rhodium silicide (No. 62), stoichiometric crystal by RPBE + transition-state theory with r2SCAN vibrations (remark: the same calculation in r2SCAN missed its lab check on diffusion in compounds; a lower path may exist) → Arrhenius activation energy at 300 °C of the net-transport (not tracer) diffusivity of whole formula units (along a) 4.35 eV, log10 of the net-transport (not tracer) diffusivity of whole formula units in cm²/s at 100 °C (along a) -58.1, log10 of the net-transport (not tracer) diffusivity of whole formula units in cm²/s at 300 °C (along a) -37.7, log10 of the net-transport (not tracer) diffusivity of whole formula units in cm²/s at 400 °C (along a) -32.0
Al3Y (No. 194), 0.2 at.% excess Y by RPBE + transition-state theory with r2SCAN vibrations (remark: the same calculation in r2SCAN missed its lab check on diffusion in compounds; a lower path may exist) → Arrhenius activation energy at 300 °C of the net-transport (not tracer) diffusivity of whole formula units (in the basal plane) 2.62 eV, log10 of the net-transport (not tracer) diffusivity of whole formula units in cm²/s at 100 °C (in the basal plane) -36.6, log10 of the net-transport (not tracer) diffusivity of whole formula units in cm²/s at 300 °C (in the basal plane) -24.2, log10 of the net-transport (not tracer) diffusivity of whole formula units in cm²/s at 400 °C (in the basal plane) -20.8
Pd2Si (P-62m), 0.2 at.% excess Si by r2SCAN + transition-state theory with r2SCAN vibrations (remark: this method missed its lab check on diffusion in compounds; the crystal distorts easily, so it may depend on the cell; a lower path may exist) → Arrhenius activation energy at 300 °C of the net-transport (not tracer) diffusivity of whole formula units (along c) 1.43 eV, activation volume of the net-transport (not tracer) diffusivity of whole formula units (along c) 0.79 atomic volumes
dinickel silicide (No. 62), 0.2 at.% excess Si by r2SCAN + transition-state theory with r2SCAN vibrations (remark: this method missed its lab check on diffusion in compounds; a lower path may exist) → Arrhenius activation energy at 300 °C of the net-transport (not tracer) diffusivity of whole formula units (along a) 1.16 eV, log10 of the net-transport (not tracer) diffusivity of whole formula units in cm²/s at 100 °C (along a) -23.5, log10 of the net-transport (not tracer) diffusivity of whole formula units in cm²/s at 300 °C (along a) -17.3, log10 of the net-transport (not tracer) diffusivity of whole formula units in cm²/s at 400 °C (along a) -15.8, prefactor of the net-transport (not tracer) diffusivity of whole formula units (along a) 1e-07 cm²/s, activation volume of the net-transport (not tracer) diffusivity of whole formula units (along a) -0.51 atomic volumes
Ni5Al3 (No. 65), 0.2 at.% excess Al, with the a axis shorter than b by RPBE + transition-state theory with r2SCAN vibrations (remark: the same calculation in r2SCAN missed its lab check on diffusion in compounds; a lower path may exist) → Arrhenius activation energy at 300 °C of the net-transport (not tracer) diffusivity of whole formula units (along a) 2.71 eV, log10 of the net-transport (not tracer) diffusivity of whole formula units in cm²/s at 100 °C (along a) -39.4, log10 of the net-transport (not tracer) diffusivity of whole formula units in cm²/s at 300 °C (along a) -26.6, log10 of the net-transport (not tracer) diffusivity of whole formula units in cm²/s at 400 °C (along a) -23.1
nickel monosilicide (No. 62), 0.2 at.% excess Ni by RPBE + transition-state theory with r2SCAN vibrations (remark: the same calculation in r2SCAN missed its lab check on diffusion in compounds; a lower path may exist) → Arrhenius activation energy at 300 °C of the net-transport (not tracer) diffusivity of whole formula units (along c) 2.24 eV, log10 of the net-transport (not tracer) diffusivity of whole formula units in cm²/s at 100 °C (along c) -30.6, log10 of the net-transport (not tracer) diffusivity of whole formula units in cm²/s at 300 °C (along c) -20.0, log10 of the net-transport (not tracer) diffusivity of whole formula units in cm²/s at 400 °C (along c) -17.1
yttrium monosilicide (No. 63), stoichiometric crystal by r2SCAN + transition-state theory with r2SCAN vibrations (remark: this method missed its lab check on diffusion in compounds; a lower path may exist) → Arrhenius activation energy at 300 °C of the net-transport (not tracer) diffusivity of whole formula units (along a) 4.39 eV, log10 of the net-transport (not tracer) diffusivity of whole formula units in cm²/s at 100 °C (along a) -59.1, log10 of the net-transport (not tracer) diffusivity of whole formula units in cm²/s at 300 °C (along a) -38.4, log10 of the net-transport (not tracer) diffusivity of whole formula units in cm²/s at 400 °C (along a) -32.7, prefactor of the net-transport (not tracer) diffusivity of whole formula units (along a) 2 cm²/s, activation volume of the net-transport (not tracer) diffusivity of whole formula units (along a) 0.30 atomic volumes
TiSi2 (Cmcm), stoichiometric crystal by r2SCAN + transition-state theory with r2SCAN vibrations (remark: this method missed its lab check on diffusion in compounds; leaves out a mechanism that could be faster; a lower path may exist) → Arrhenius activation energy at 300 °C of the net-transport (not tracer) diffusivity of whole formula units (along c) 4.22 eV, log10 of the net-transport (not tracer) diffusivity of whole formula units in cm²/s at 100 °C (along c) -55.8, log10 of the net-transport (not tracer) diffusivity of whole formula units in cm²/s at 300 °C (along c) -35.9, log10 of the net-transport (not tracer) diffusivity of whole formula units in cm²/s at 400 °C (along c) -30.4, prefactor of the net-transport (not tracer) diffusivity of whole formula units (along c) 20 cm²/s, activation volume of the net-transport (not tracer) diffusivity of whole formula units (along c) 1.58 atomic volumes
LuSi (Cmcm), 0.2 at.% excess Si by RPBE + transition-state theory with r2SCAN vibrations (remark: the same calculation in r2SCAN missed its lab check on diffusion in compounds; a lower path may exist) → Arrhenius activation energy at 300 °C of the net-transport (not tracer) diffusivity of whole formula units (along a) 2.72 eV, log10 of the net-transport (not tracer) diffusivity of whole formula units in cm²/s at 100 °C (along a) -40.3, log10 of the net-transport (not tracer) diffusivity of whole formula units in cm²/s at 300 °C (along a) -27.5, log10 of the net-transport (not tracer) diffusivity of whole formula units in cm²/s at 400 °C (along a) -23.9
hafnium monosilicide (No. 62), stoichiometric crystal by RPBE + transition-state theory with r2SCAN vibrations (remark: the same calculation in r2SCAN missed its lab check on diffusion in compounds; a lower path may exist) → Arrhenius activation energy at 300 °C of the net-transport (not tracer) diffusivity of whole formula units (along c) 5.51 eV, log10 of the net-transport (not tracer) diffusivity of whole formula units in cm²/s at 100 °C (along c) -74.1, log10 of the net-transport (not tracer) diffusivity of whole formula units in cm²/s at 300 °C (along c) -48.2, log10 of the net-transport (not tracer) diffusivity of whole formula units in cm²/s at 400 °C (along c) -41.0
CoSi2 (Fm-3m), 0.2 at.% excess Co by PBEsol + transition-state theory with r2SCAN vibrations (remark: the same calculation in r2SCAN missed its lab check on diffusion in compounds; a lower path may exist) → Arrhenius activation energy at 300 °C of the net-transport (not tracer) diffusivity of whole formula units 3.95 eV
iridium monosilicide (No. 62), stoichiometric crystal by r2SCAN + transition-state theory with r2SCAN vibrations (remark: this method missed its lab check on diffusion in compounds; the perfect crystal would probably distort at 0 K; the crystal distorts easily, so it may depend on the cell; may not be converged with the cell's size; a lower path may exist) → Arrhenius activation energy at 300 °C of the net-transport (not tracer) diffusivity of whole formula units (along b) 3.78 eV, log10 of the net-transport (not tracer) diffusivity of whole formula units in cm²/s at 100 °C (along b) -55.2, log10 of the net-transport (not tracer) diffusivity of whole formula units in cm²/s at 300 °C (along b) -37.3, log10 of the net-transport (not tracer) diffusivity of whole formula units in cm²/s at 400 °C (along b) -32.4, prefactor of the net-transport (not tracer) diffusivity of whole formula units (along b) 9e-05 cm²/s, activation volume of the net-transport (not tracer) diffusivity of whole formula units (along b) 0.35 atomic volumes
Al2Ti (No. 65), 0.2 at.% excess Al, with the a axis shorter than b by PBEsol + transition-state theory with r2SCAN vibrations (remark: the same calculation in r2SCAN missed its lab check on diffusion in compounds; may not be converged with the cell's size; a lower path may exist) → Arrhenius activation energy at 300 °C of the net-transport (not tracer) diffusivity of whole formula units (along b) 3.04 eV, log10 of the net-transport (not tracer) diffusivity of whole formula units in cm²/s at 100 °C (along b) -44.6, log10 of the net-transport (not tracer) diffusivity of whole formula units in cm²/s at 300 °C (along b) -30.4, log10 of the net-transport (not tracer) diffusivity of whole formula units in cm²/s at 400 °C (along b) -26.4
Re2Al (No. 139), 0.2 at.% excess Re by PBEsol + transition-state theory with r2SCAN vibrations (remark: the same calculation in r2SCAN missed its lab check on diffusion in compounds; the path's top is no true saddle, so the barrier is a little low; a lower path may exist) → Arrhenius activation energy at 300 °C of the net-transport (not tracer) diffusivity of whole formula units (along c) 6.91 eV, log10 of the net-transport (not tracer) diffusivity of whole formula units in cm²/s at 100 °C (along c) -91.4, log10 of the net-transport (not tracer) diffusivity of whole formula units in cm²/s at 300 °C (along c) -58.8, log10 of the net-transport (not tracer) diffusivity of whole formula units in cm²/s at 400 °C (along c) -49.7
Ru2Si (No. 62), 0.2 at.% excess Si by RPBE + transition-state theory with r2SCAN vibrations (remark: the same calculation in r2SCAN missed its lab check on diffusion in compounds; a lower path may exist) → Arrhenius activation energy at 300 °C of the net-transport (not tracer) diffusivity of whole formula units (along a) 2.71 eV, log10 of the net-transport (not tracer) diffusivity of whole formula units in cm²/s at 100 °C (along a) -39.0, log10 of the net-transport (not tracer) diffusivity of whole formula units in cm²/s at 300 °C (along a) -26.2, log10 of the net-transport (not tracer) diffusivity of whole formula units in cm²/s at 400 °C (along a) -22.7
NiSi2 (Fm-3m), stoichiometric crystal by r2SCAN + transition-state theory with r2SCAN vibrations (remark: this method missed its lab check on diffusion in compounds; which defect holds an off-stoichiometry is unsure; leaves out a mechanism that could be faster) → Arrhenius activation energy at 300 °C of the net-transport (not tracer) diffusivity of whole formula units 2.90 eV, log10 of the net-transport (not tracer) diffusivity of whole formula units in cm²/s at 100 °C -38.1, log10 of the net-transport (not tracer) diffusivity of whole formula units in cm²/s at 300 °C -24.5, log10 of the net-transport (not tracer) diffusivity of whole formula units in cm²/s at 400 °C -20.7, prefactor of the net-transport (not tracer) diffusivity of whole formula units 10 cm²/s, activation volume of the net-transport (not tracer) diffusivity of whole formula units 0.73 atomic volumes
ZrSi2 (Cmcm), stoichiometric crystal by r2SCAN + transition-state theory with r2SCAN vibrations (remark: this method missed its lab check on diffusion in compounds; a lower path may exist) → Arrhenius activation energy at 300 °C of the net-transport (not tracer) diffusivity of whole formula units (along c) 4.70 eV, log10 of the net-transport (not tracer) diffusivity of whole formula units in cm²/s at 100 °C (along c) -62.3, log10 of the net-transport (not tracer) diffusivity of whole formula units in cm²/s at 300 °C (along c) -40.1, log10 of the net-transport (not tracer) diffusivity of whole formula units in cm²/s at 400 °C (along c) -34.0, prefactor of the net-transport (not tracer) diffusivity of whole formula units (along c) 10 cm²/s, activation volume of the net-transport (not tracer) diffusivity of whole formula units (along c) 1.47 atomic volumes
Al3V (I4/mmm), stoichiometric crystal, D022 structure by RPBE + transition-state theory with r2SCAN vibrations (remark: the same calculation in r2SCAN missed its lab check on diffusion in compounds; uses lower magnetic states in which it wasn't relaxed; a lower path may exist) → Arrhenius activation energy at 300 °C of the net-transport (not tracer) diffusivity of whole formula units (along c) 3.77 eV, log10 of the net-transport (not tracer) diffusivity of whole formula units in cm²/s at 100 °C (along c) -49.9, log10 of the net-transport (not tracer) diffusivity of whole formula units in cm²/s at 300 °C (along c) -32.1, log10 of the net-transport (not tracer) diffusivity of whole formula units in cm²/s at 400 °C (along c) -27.2
ZrAl (Cmcm), 0.2 at.% excess Al by RPBE + transition-state theory with r2SCAN vibrations (remark: the same calculation in r2SCAN missed its lab check on diffusion in compounds; a lower path may exist) → Arrhenius activation energy at 300 °C of the net-transport (not tracer) diffusivity of whole formula units (along b) 3.66 eV, log10 of the net-transport (not tracer) diffusivity of whole formula units in cm²/s at 100 °C (along b) -52.7, log10 of the net-transport (not tracer) diffusivity of whole formula units in cm²/s at 300 °C (along b) -35.5, log10 of the net-transport (not tracer) diffusivity of whole formula units in cm²/s at 400 °C (along b) -30.7
TiSi (Pnma), 0.2 at.% excess Si by RPBE + transition-state theory with r2SCAN vibrations (remark: the same calculation in r2SCAN missed its lab check on diffusion in compounds; leaves out a mechanism that could be faster; a lower path may exist) → Arrhenius activation energy at 300 °C of the net-transport (not tracer) diffusivity of whole formula units (along b) 3.31 eV, log10 of the net-transport (not tracer) diffusivity of whole formula units in cm²/s at 100 °C (along b) -47.8, log10 of the net-transport (not tracer) diffusivity of whole formula units in cm²/s at 300 °C (along b) -32.2, log10 of the net-transport (not tracer) diffusivity of whole formula units in cm²/s at 400 °C (along b) -27.9
Al8Mo3 (No. 12), 0.2 at.% excess Al, cell with β = 101° by RPBE + transition-state theory with r2SCAN vibrations (remark: the same calculation in r2SCAN missed its lab check on diffusion in compounds; a lower path may exist) → Arrhenius activation energy at 300 °C of the net-transport (not tracer) diffusivity of whole formula units (along b) 3.72 eV, log10 of the net-transport (not tracer) diffusivity of whole formula units in cm²/s at 100 °C (along b) -51.9, log10 of the net-transport (not tracer) diffusivity of whole formula units in cm²/s at 300 °C (along b) -34.4, log10 of the net-transport (not tracer) diffusivity of whole formula units in cm²/s at 400 °C (along b) -29.5
osmium monosilicide (No. 221), stoichiometric crystal by r2SCAN + transition-state theory with r2SCAN vibrations (remark: this method missed its lab check on diffusion in compounds; a lower path may exist; uses lower magnetic states in which it wasn't relaxed) → Arrhenius activation energy at 300 °C of the net-transport (not tracer) diffusivity of whole formula units 4.71 eV, log10 of the net-transport (not tracer) diffusivity of whole formula units in cm²/s at 100 °C -64.0, log10 of the net-transport (not tracer) diffusivity of whole formula units in cm²/s at 300 °C -41.8, log10 of the net-transport (not tracer) diffusivity of whole formula units in cm²/s at 400 °C -35.7, prefactor of the net-transport (not tracer) diffusivity of whole formula units 0.4 cm²/s, activation volume of the net-transport (not tracer) diffusivity of whole formula units 1.40 atomic volumes
palladium monosilicide (No. 62), 0.2 at.% excess Si by r2SCAN + transition-state theory with r2SCAN vibrations (remark: this method missed its lab check on diffusion in compounds; a lower path may exist) → Arrhenius activation energy at 300 °C of the net-transport (not tracer) diffusivity of whole formula units (along c) 2.36 eV, log10 of the net-transport (not tracer) diffusivity of whole formula units in cm²/s at 100 °C (along c) -34.0, log10 of the net-transport (not tracer) diffusivity of whole formula units in cm²/s at 300 °C (along c) -22.4, log10 of the net-transport (not tracer) diffusivity of whole formula units in cm²/s at 400 °C (along c) -19.3, prefactor of the net-transport (not tracer) diffusivity of whole formula units (along c) 0.02 cm²/s, activation volume of the net-transport (not tracer) diffusivity of whole formula units (along c) 0.84 atomic volumes
Zr3Al (No. 221), 0.2 at.% excess Zr by PBEsol + transition-state theory with r2SCAN vibrations (remark: the same calculation in r2SCAN missed its lab check on diffusion in compounds; leaves out a mechanism that could be faster; a lower path may exist) → Arrhenius activation energy at 300 °C of the net-transport (not tracer) diffusivity of whole formula units 3.83 eV, log10 of the net-transport (not tracer) diffusivity of whole formula units in cm²/s at 100 °C -53.0, log10 of the net-transport (not tracer) diffusivity of whole formula units in cm²/s at 300 °C -34.9, log10 of the net-transport (not tracer) diffusivity of whole formula units in cm²/s at 400 °C -29.9
Rh2Si (No. 62), stoichiometric crystal by PBEsol + transition-state theory with r2SCAN vibrations (remark: the same calculation in r2SCAN missed its lab check on diffusion in compounds; a lower path may exist) → Arrhenius activation energy at 300 °C of the net-transport (not tracer) diffusivity of whole formula units (along b) 4.33 eV, log10 of the net-transport (not tracer) diffusivity of whole formula units in cm²/s at 100 °C (along b) -57.5, log10 of the net-transport (not tracer) diffusivity of whole formula units in cm²/s at 300 °C (along b) -37.2, log10 of the net-transport (not tracer) diffusivity of whole formula units in cm²/s at 400 °C (along b) -31.5
zirconium monosilicide (No. 63), 0.2 at.% excess Si by PBEsol + transition-state theory with r2SCAN vibrations (remark: the same calculation in r2SCAN missed its lab check on diffusion in compounds; a lower path may exist) → Arrhenius activation energy at 300 °C of the net-transport (not tracer) diffusivity of whole formula units (along c) 4.60 eV, log10 of the net-transport (not tracer) diffusivity of whole formula units in cm²/s at 100 °C (along c) -61.6, log10 of the net-transport (not tracer) diffusivity of whole formula units in cm²/s at 300 °C (along c) -40.3, log10 of the net-transport (not tracer) diffusivity of whole formula units in cm²/s at 400 °C (along c) -34.3
calcium disilicide (No. 166), 0.2 at.% excess Si by r2SCAN + transition-state theory with r2SCAN vibrations (remark: this method missed its lab check on diffusion in compounds; a lower path may exist) → Arrhenius activation energy at 300 °C of the net-transport (not tracer) diffusivity of whole formula units (along c) 5.43 eV, log10 of the net-transport (not tracer) diffusivity of whole formula units in cm²/s at 100 °C (along c) -73.2, log10 of the net-transport (not tracer) diffusivity of whole formula units in cm²/s at 300 °C (along c) -47.6, log10 of the net-transport (not tracer) diffusivity of whole formula units in cm²/s at 400 °C (along c) -40.5, prefactor of the net-transport (not tracer) diffusivity of whole formula units (along c) 2 cm²/s, activation volume of the net-transport (not tracer) diffusivity of whole formula units (along c) 1.73 atomic volumes
vanadium disilicide (No. 180), stoichiometric crystal by r2SCAN + transition-state theory with r2SCAN vibrations (remark: this method missed its lab check on diffusion in compounds; leaves out a mechanism that could be faster; a lower path may exist; uses lower magnetic states in which it wasn't relaxed) → Arrhenius activation energy at 300 °C of the net-transport (not tracer) diffusivity of whole formula units (along c) 6.87 eV, log10 of the net-transport (not tracer) diffusivity of whole formula units in cm²/s at 100 °C (along c) -90.6, log10 of the net-transport (not tracer) diffusivity of whole formula units in cm²/s at 300 °C (along c) -58.2, log10 of the net-transport (not tracer) diffusivity of whole formula units in cm²/s at 400 °C (along c) -49.3, prefactor of the net-transport (not tracer) diffusivity of whole formula units (along c) 100 cm²/s, activation volume of the net-transport (not tracer) diffusivity of whole formula units (along c) 1.28 atomic volumes
AuAl (No. 11), stoichiometric crystal, cell with β = 92° by PBEsol + transition-state theory with r2SCAN vibrations (remark: the same calculation in r2SCAN missed its lab check on diffusion in compounds; a lower path may exist) → Arrhenius activation energy at 300 °C of the net-transport (not tracer) diffusivity of whole formula units (along b) 1.76 eV, log10 of the net-transport (not tracer) diffusivity of whole formula units in cm²/s at 100 °C (along b) -25.3, log10 of the net-transport (not tracer) diffusivity of whole formula units in cm²/s at 300 °C (along b) -17.1, log10 of the net-transport (not tracer) diffusivity of whole formula units in cm²/s at 400 °C (along b) -14.8
Al2Sc (Fd-3m), 0.2 at.% excess Al by r2SCAN + transition-state theory with r2SCAN vibrations (remark: this method missed its lab check on diffusion in compounds; a lower path may exist) → Arrhenius activation energy at 300 °C of the net-transport (not tracer) diffusivity of whole formula units 2.74 eV, log10 of the net-transport (not tracer) diffusivity of whole formula units in cm²/s at 100 °C -36.0, log10 of the net-transport (not tracer) diffusivity of whole formula units in cm²/s at 300 °C -24.0, log10 of the net-transport (not tracer) diffusivity of whole formula units in cm²/s at 400 °C -20.4, prefactor of the net-transport (not tracer) diffusivity of whole formula units 1 cm²/s, activation volume of the net-transport (not tracer) diffusivity of whole formula units 0.77 atomic volumes
Al3Ta (I4/mmm), stoichiometric crystal, D022 structure by PBEsol + transition-state theory with r2SCAN vibrations (remark: the same calculation in r2SCAN missed its lab check on diffusion in compounds; a lower path may exist) → Arrhenius activation energy at 300 °C of the net-transport (not tracer) diffusivity of whole formula units (in the basal plane) 4.01 eV, log10 of the net-transport (not tracer) diffusivity of whole formula units in cm²/s at 100 °C (in the basal plane) -54.2, log10 of the net-transport (not tracer) diffusivity of whole formula units in cm²/s at 300 °C (in the basal plane) -35.3, log10 of the net-transport (not tracer) diffusivity of whole formula units in cm²/s at 400 °C (in the basal plane) -30.1
OsAl (No. 221), stoichiometric crystal by r2SCAN + transition-state theory with r2SCAN vibrations (remark: this method missed its lab check on diffusion in compounds; uses lower magnetic states in which it wasn't relaxed; a lower path may exist) → Arrhenius activation energy at 300 °C of the net-transport (not tracer) diffusivity of whole formula units 5.25 eV, log10 of the net-transport (not tracer) diffusivity of whole formula units in cm²/s at 100 °C -69.0, log10 of the net-transport (not tracer) diffusivity of whole formula units in cm²/s at 300 °C -44.3, log10 of the net-transport (not tracer) diffusivity of whole formula units in cm²/s at 400 °C -37.4, prefactor of the net-transport (not tracer) diffusivity of whole formula units 80 cm²/s, activation volume of the net-transport (not tracer) diffusivity of whole formula units 1.35 atomic volumes